DFT results

Within HSE, N in an interstitial position (Nᵢ) in tetragonal lead(II) titanate (remark: a lower state may be missing; this method missed its lab check on levels) is found to have a free-to-bound emission linewidth at 300 K (hole capture in charge state -1) of 0.64 eV. Within DD-RSH-CAM, Al in an interstitial position (Alᵢ) in cubic dysprosium sesquioxide (remark: a lower state may be missing; this method missed its lab check on levels) is found to have a free-to-bound emission linewidth at 300 K (hole capture in charge state +2) of 0.63 eV.